{"formula": "the gas-phase dissociation RuF(CO)2⁺ → Ru(CO)2⁺ + F", "xc": "ωB97M-V//ωB97X-D3(BJ)", "remark": "not checked against measurements; a ground state's spin is unsure", "D(0 K) [eV]": 3.10}
{"formula": "Ir", "sg": "Fm-3m", "case": "S trapped at a vacancy, vacancies in equilibrium, under 1 bar each of H2S and H2, if no compound forms", "xc": "RPBE on rescaled r²SCAN geometries", "remark": "not checked against measurements", "log₁₀ solubility of S (S/host atomic ratio) at 100 °C": -37.5, "log₁₀ solubility of S (S/host atomic ratio) at 400 °C": -21.4, "log₁₀ solubility of S (S/host atomic ratio) at 800 °C": -13.8}
{"formula": "polar orthorhombic (Pca21) Hf0.5Zr0.5O2 with Lu on 12.5% of the cation sites and compensating vacancies on 3.12% of the O sites", "case": "stress-free, one quasi-random Hf14Zr14Lu4O62 cell, single domain, axis 1 the long one and 3 along the polarization as counted from fluorite", "xc": "HSE06", "remark": "not checked against measurements", "elastic modulus C44 [GPa]": 75, "elastic modulus C55 [GPa]": 58, "elastic modulus C66 [GPa]": 97}
{"formula": "α-aluminium oxide", "sg": "R3̄c", "case": "Sb atom occupying an Al lattice site, 1×10²⁰ cm⁻³ defects in the -2 charge state, Sb displaced from the lattice site on relaxation, without phonon–carrier scattering", "xc": "r²SCAN + T-matrix and Boltzmann transport", "remark": "this method missed its lab check on dopants that give free carriers; the change in the bonds probably reaches beyond the atoms calculated", "average phonon-defect scattering rate at 2 THz due to the mass difference only [ns⁻¹]": 1.2, "average phonon-defect scattering rate at 3 THz due to the mass difference only [ns⁻¹]": 11, "average phonon-defect scattering rate at 4 THz due to the mass difference only [ns⁻¹]": 100, "average phonon-defect scattering rate at 6 THz due to the mass difference only [ns⁻¹]": 150, "average phonon-defect scattering rate at 8 THz due to the mass difference only [ns⁻¹]": 78, "average phonon-defect scattering rate at 12 THz due to the mass difference only [ns⁻¹]": 43}
{"formula": "gas-phase unimolecular decomposition of the NbOF₂ cation to NbOF + F⁺", "xc": "ωB97M-V//ωB97X-D3(BJ)", "remark": "not checked against measurements", "D(0 K) [eV]": 14.96}
{"formula": "titanium(III) nitride", "sg": "Fm3̄m", "case": "isolated [100] wire in vacuum, 0.83 nm in diameter,, 24-atom Ti₁₂N₁₂ repeat unit", "xc": "r2SCAN", "remark": "this method missed its lab check on elements' work functions", "WF [eV]": 2.64}
{"formula": "non-crystalline In–Ga–Zn oxide with [In]:[Ga]:[Zn] = 2:1:2", "case": "O atom (bonded to 1 In and 2 Zn; 2.69 Å from the defect) at interstitial H (charge -1; as a hydroxyl; nearest metals Zn at 2.6 Å, In at 2.7 Å, In at 2.7 Å, Zn at 2.9 Å and In at 2.9 Å)", "xc": "r2SCAN", "remark": "not checked against measurements; a learned potential made the glass; it may ionize in a larger cell; metals trap two of the electrons, and in HSE06 such forms are almost never as stable as charge +1; without the cell's charged background, about 0.2 eV higher per unit of positive charge; with the core hole its sign may differ", "O 1s binding energy shift in the initial-state approximation, relative to the O mean in the pristine film [eV]": -0.11, "initial-state chemical shift of the O 1s XPS binding energy from the same atom's defect-free value [eV]": 0.02}
{"formula": "hydroxylated m-HfO₂(1̄11) with 2.3 terminal and 2.3 bridging OH groups per nm²", "case": "band of the O-H stretch of hydrogen-bonded OH bonded to two Hf (one mode per cell) at the reacting site before the step O-H* + SiMe3Cl → O-SiMe3* + HCl, cell area 1.3 nm²", "xc": "rev-vdW-DF2", "remark": "such values missed their lab check in r2SCAN+rVV10", "harmonic frequency ω [1/cm]": 2949}
{"formula": "gaseous RuF2(OH)", "case": "name: difluoro(hydroxo)ruthenium", "xc": "binary-encounter-Bethe (BEB) theory on Hartree-Fock orbitals with an ωB97M-V threshold", "remark": "not checked against measurements; Hartree-Fock's electronic state may differ from DFT's", "maximum total electron ionization cross section σ_max [Å²]": 7.94, "electron ionization (EI) cross-section peak energy [eV]": 107}
{"formula": "an isolated pair of neutral As and Hf atoms", "case": "lowest electronic state found, head-on collision, by centre-of-mass energy", "xc": "scalar-relativistic CCSD(T)", "remark": "not checked against measurements; lacks spin-orbit coupling, which matters here", "distance of closest approach r0 at E = 1 eV [Å]": 1.846, "distance of closest approach r0 at E = 3 eV [Å]": 1.776, "distance of closest approach r0 at E = 10 eV [Å]": 1.622, "distance of closest approach r0 at E = 30 eV [Å]": 1.408, "distance of closest approach r0 at E = 100 eV [Å]": 1.134}
{"formula": "aqueous [Si(C2H3O2)2(OH)3]⁻", "case": "trigonal bipyramidal, singlet, ligand bound by 2 carboxyl O; ligand, in any protonation state: acetate", "xc": "ωB97M-V/SMD//B3LYP-D4 with 12 explicit outer waters", "total charge on the outer waters from IAO population analysis [e]": -0.25}
{"formula": "gallium-doped TiO₂ anatase (4 Ga in place of titanium and 2 vacant oxygen sites in 8 formula units)", "case": "most stable of the configurations tested, unstressed, P1 space group, axes in the ideal anatase setting with a ≤ b", "xc": "PBEsol on r²SCAN+rVV10 geometries", "remark": "this method missed its lab check; the anatase cell is probably only metastable; the anatase cell is partly reconstructed", "optical dielectric constant ε_opt (E ∥ a)": 4.72, "electronic dielectric constant ε∞ along b": 4.90, "high-frequency dielectric constant along c": 5.20}
{"formula": "Ru at the Σ7 (321)[-111] symmetric tilt grain boundary in bcc Mo", "case": "substituting on the most compressed Mo site, one solute atom per 0.93 nm²", "xc": "r2SCAN", "remark": "this method missed its lab check", "segregation energy ΔE_seg from a bulk Mo substitutional site (negative if bound) [eV]": -0.98}
{"formula": "oxidation of SiH₂(OH)–Ge(SiH₃)₃ (SiGe model cluster) at the Si–Ge bond by CH3COOOH(aq)", "case": "3 additional explicit water molecules, 1 M etchant, stepwise oxidation", "xc": "PBE0-D3(BJ)/SMD//B3LYP-D4", "remark": "this method missed its lab check", "Gibbs free energy of the reactant complex relative to the separated reactants at 25 °C [kJ mol⁻¹]": 13.4, "Gibbs free energy of the intermediate (adduct) relative to the separated reactants at 25 °C [kJ mol⁻¹]": 64.2, "TS2 free energy at 25 °C referenced to infinitely separated reactants (Ge-O bond making, Si-Ge and O-O bond breaking) [kJ mol⁻¹]": 66.2, "ΔGPC relative to isolated reactants (T = 25 °C) [kJ mol⁻¹]": -402.0}
{"formula": "the reaction cyclo[CH(O)CHCHCHCH]* + O* → cyclo[CCH(O)CHCHCH]* + OH* on Ru(10-15)", "xc": "RPBE//rev-vdW-DF2", "activation barrier from reactants adsorbed at infinite separation [eV]": 2.11}
{"formula": "gas-phase reaction LaH3 → LaH2 + H", "xc": "PBE0-D3(BJ)", "remark": "not checked against measurements", "bond dissociation enthalpy (BDE) at 298 K [kJ mol⁻¹]": 278.9, "entropy of reaction, ΔS_rxn (T = 298 K, P = 1 bar) [J/(mol K)]": 110}
{"formula": "gaseous [V(OH)4]2", "xc": "r²SCAN-D4//PBE0-D3(BJ)", "remark": "a ground state's spin is unsure", "broken-symmetry singlet–triplet energy difference, E(BS singlet) − E(triplet) [kJ mol⁻¹]": 0.3}
{"formula": "amorphous InGaZnO₄ with a low mass density of 5.53 g cm⁻³", "case": "Zn atom (bonded to 4 O; 3.14 Å from the defect) at an O vacancy holding one H (charge -1; as H on metal; the missing O was bonded to 2 In and 1 Ga; nearest metals In at 1.9 Å, Ga at 1.9 Å, In at 2.1 Å, Zn at 3.9 Å and Zn at 3.9 Å)", "xc": "HSE06 on r²SCAN geometries", "remark": "such values missed their lab check; a learned potential made the glass; metals trap two of the electrons, and in HSE06 such forms are almost never as stable as charge +1; the sign means little, as η is near 1", "⁶⁷Zn quadrupolar coupling constant C_Q [MHz]": 22.8}
{"formula": "rock salt AlN with Mg on 25% of the cation sites and Mo on 8.33% of the cation sites", "case": "stress-free, one quasi-random Al32Mg12Mo4N48 cell", "xc": "HSE06 on r²SCAN+rVV10 geometries", "remark": "the same calculation in r2SCAN+rVV10 missed its lab check", "energy above the wurtzite phase [meV per formula unit]": 93.7}
{"formula": "non-crystalline In–Ga–Zn oxide with [In]:[Ga]:[Zn] = 3:1:2", "case": "Ga atom (bonded to 4 O; 2.88 Å from the defect) at interstitial H (charge +1; as a hydroxyl; nearest metals Zn at 2.4 Å, In at 2.5 Å, Ga at 2.6 Å, Ga at 2.9 Å and In at 2.9 Å)", "xc": "r2SCAN", "remark": "such values missed their lab check; a learned potential made the glass; includes a lasting rearrangement of the glass", "⁷¹Ga quadrupolar coupling constant C_Q [MHz]": -13.7, "electric field gradient asymmetry parameter": 0.88}
{"formula": "AlH* on γ-TiAl(110) with Al termination", "xc": "r²SCAN+rVV10//rev-vdW-DF2", "remark": "the same calculation in rev-vdW-DF2 missed its lab check; the slab's lower magnetic state isn't used", "formation energy using bulk aluminum and the gas-phase H₂ molecule as references [eV]": -0.54}
{"formula": "amorphous In-Ga-Zn oxide (In:Ga:Zn = 5:1:6)", "case": "O atom (bonded to 1 In, 1 Ga and 1 Zn at 1.85 to 2.18 Å), defect-free, quenched sample 1", "xc": "LAK on r²SCAN geometries", "remark": "such values missed their lab check; a learned potential made the glass; the sign means little, as η is near 1", "oxygen-17 quadrupolar coupling C_Q [MHz]": 3.37}
{"formula": "CH₃C(CH₂)OH(ads) on RuAl(100) with Al termination", "xc": "detailed balance with unit sticking on rev-vdW-DF2", "remark": "this method missed its lab check on binding energies", "log10 of the rate constant for desorption in s⁻¹ at 200 °C": 3.8, "log10 of the rate constant for desorption in s⁻¹ at 300 °C": 6.3, "log10 of the rate constant for desorption in s⁻¹ at 400 °C": 8.0}
{"formula": "the reaction CH3C(O)O* → CH2C(O)O* + H* on Rh(211)", "xc": "RPBE//rev-vdW-DF2", "forward barrier Ea,fwd, referenced to the adsorbed reactant [eV]": 1.67}
{"formula": "the reaction CH2OH* → CH2* + OH* on Ni/Si-terminated NiSi(111)", "xc": "r²SCAN+rVV10//rev-vdW-DF2", "remark": "the same calculation in rev-vdW-DF2 missed its lab check", "forward barrier Ea,fwd, referenced to the adsorbed reactant [eV]": 0.60}
{"formula": "reaction Si(NH₂)₃(N(CH₃)(SiH₃)) + H₂O = SiH₃(NHCH₃) + Si(OH)(NH₂)₃ (aqueous, as written)", "case": "1 mol dm⁻³ in pure water, undissociated forms, no explicit solvent", "xc": "LC-ωPBE-D3(BJ)/SMD//B3LYP-D4", "remark": "checked against only a few measurements", "Gibbs free energy of reaction at 25 °C [kJ mol⁻¹]": -44.5}
{"formula": "argutite (germanium oxide)", "case": "Ti atom occupying a Ge lattice site, using elemental reference phases for the atomic chemical potentials", "xc": "rev-vdW-DF2 with HSE06 band edges", "remark": "not checked against measurements", "defect formation energy E^f for a mid-gap Fermi level [eV]": -3.95, "most stable charge state with the Fermi level at midgap [e]": 0.00}
{"formula": "monoclinic zirconium oxide", "case": "Os atom occupying a Zr lattice site, net magnetization 0 μB (q = -2), 1 μB (q = -3), metastable geometry for q = -2", "xc": "DD-r²SCAN", "remark": "a lower electronic state was found; one charge is never the lowest (negative U); one vibration describes it poorly; the host also self-traps holes; from an extrapolated curve; such barriers missed their lab check, and real ones can be far lower", "Marcus-theory energy barrier to hole capture, initial charge -3 [eV]": 0.61}
{"formula": "bare (110)-oriented tungsten surface", "case": "C atom (in C8H23N4Ti; bonded to 2 H and N, and to 3 W of the surface; one of 2 alike) of reacted Ti(NMe2)4 (split into C8H23N4Ti (on W) and H (on W)), 0.88 nm⁻² coverage", "xc": "PBEsol ΔSCF on r²SCAN+rVV10 geometries", "remark": "not checked against measurements; other products may be lower", "XPS chemical shift of C 1s relative to carbon bonded to 3 H and N in gaseous tetrakis(dimethylamido)titanium, corrected by adding the adsorbate-free substrate's work function [eV]": -0.29}
{"formula": "one Mo atom adsorbed on a freestanding 1H-MoS₂ monolayer bearing one upper-surface V_S, at 2% biaxial tension", "case": "adsorbed from below", "xc": "r²SCAN+rVV10", "remark": "this method missed its lab check", "height relative to the layer mid-plane (negative below) [Å]": -2.94}
{"formula": "α-quartz SiO2", "sg": "P3221", "case": "Cu on Si's site, charge 0, spin 3/2, about C2 symmetry, nucleus: O with 1 Si at 1.63 Å and 1 Cu at 1.78 Å, 1.78 Å from the atom with the most spin, mean of 2 alike", "xc": "HSE06", "¹⁷O principal hyperfine coupling constant (smallest in magnitude) [MHz]": -1.12, "¹⁷O HFC principal value Aii (second largest in magnitude) [MHz]": -6.90, "¹⁷O A-tensor eigenvalue of largest magnitude [MHz]": -50.7, "core-polarisation term of the isotropic ¹⁷O HFCC [MHz]": 19.4}
{"formula": "the aqueous oxidation of the Ge-H bond of GeH(GeH3)2-H (a cluster model of germanium) by H2O2 with NH3", "case": "3 further explicit waters, etchant at 1 mol/L, its parts already together, one-step oxidation", "xc": "PBE0-D3(BJ)/SMD//B3LYP-D4", "remark": "this method missed its lab check; B3LYP-D4 and ωB97M-V disagree, so the saddle may be misplaced; ωB97M-V's barriers for Ge and SiGe are far above those from measured etch rates", "free energy of activation ΔG_act (25 °C, max. rise from reactants or any prior minimum) [kJ mol⁻¹]": 125.7, "log10 of the reaction rate per bond in 1/s from the Eyring equation at 25 °C with the preassociated etchant complex at 1 M": -9.2}